We ran HSE06 on tetragonal NiHfTi2 in P4/mmm, #123 and found that its lowest optical phonon frequency at Γ (imaginary shown as negative) is 112.2 cm^-1.
We ran PBEsol on rhombohedral Al7P2Bi3Sb2 in R3m, #160 and found that its lowest optical phonon frequency at Γ (imaginary shown as negative) is 23.86 cm^-1.
When hexagonal AuAgY2Te in P-6m2, #187 (at 3 gigapascals) is calculated with r2SCAN, the lowest optical phonon frequency at Γ (imaginary shown as negative) is 45.73 cm^-1.
We ran PET-MAD-S 1.6 (machine-learned potential) on β-beryllium oxide (uniaxial [110] strain of +1%) and found that its lowest optical phonon frequency at Γ (imaginary shown as negative) is 180.4 cm^-1.
When orthorhombic RuTi2Si2 in Immm, #71 (-0.8% biaxial strain parallel to (001)) is calculated with PET-OMat-S (machine-learned potential), the lowest optical phonon frequency at Γ (imaginary shown as negative) is 143.2 cm^-1.
We ran r2SCAN on tetragonal NiCo2Ta in P4/mmm, #123 and found that its lowest optical phonon frequency at Γ (imaginary shown as negative) is 162.9 cm^-1.
We ran r2SCAN on trigonal Sn2NiAgPd in P3m1, #156 and found that its lowest optical phonon frequency at Γ (imaginary shown as negative) is 87.07 cm^-1.
When 1T-niobium diselenide (applied [11-20]–[0001] shear of +5.4%) is calculated with vdW-DF-cx, the lowest optical phonon frequency at Γ (imaginary shown as negative) is 147.4 cm^-1.